DFT results

Q: What does r2SCAN+rVV10 give for Na4Sr2GeP4 (space group Cc, #9)?
A: The electron DOS effective mass is 0.29 m_e, the CB effective density of states at room temperature is 4e+18 cm⁻³, the CB1–CB2 separation is 0.88 eV, the hole mass is 0.91 m_e, the density-of-states mass md* for holes is 1.0 m_e and the effective valence band density of states (300 K) is 2.7e+19 cm⁻³.

Task: estimate the r2SCAN+rVV10 result for C11H12ClNO3 (space group P-1).
Answer: electron DOS effective mass 8.3 m_e, CB effective density of states at room temperature 6e+20 cm⁻³, CB1–CB2 separation 0.02 eV, hole mass 4.1 m_e, density-of-states mass md* for holes 7.3 m_e and effective valence band density of states (300 K) 4.9e+20 cm⁻³

Q: What does r2SCAN+U give for NaBaCr2F9 (space group P2_1/c, #14)?
A: The electron DOS effective mass is 14 m_e, the CB effective density of states at room temperature is 1.3e+21 cm⁻³, the energy difference from the first conduction band to the next with the same spin is 0.00 eV, the hole mass is 37 m_e, the density-of-states mass md* for holes is 17 m_e and the effective valence band density of states (300 K) is 1.8e+21 cm⁻³.

Q: What does r2SCAN+rVV10 give for ZrSnTe3 (space group Pnma, #62)?
A: The electron DOS effective mass is 2.0 m_e, the CB effective density of states at room temperature is 7.4e+19 cm⁻³, the CB1–CB2 separation is 0.00 eV, the hole mass is 0.86 m_e, the density-of-states mass md* for holes is 2.2 m_e and the effective valence band density of states (300 K) is 8.1e+19 cm⁻³.